When Ag_i in monoclinic gallium sesquioxide is calculated with DD-RSH-CAM (remark: a lower state may be missing; less sure for a partly filled d or f shell; the host's gap may be too wide; this method missed its lab check), the transition level above valence band (+3/+2) is 1.44 eV, the transition level below conduction band (+3/+2) is 4.30 eV, the transition level above valence band (+2/+1) is 1.90 eV and the transition level below conduction band (+2/+1) is 3.84 eV.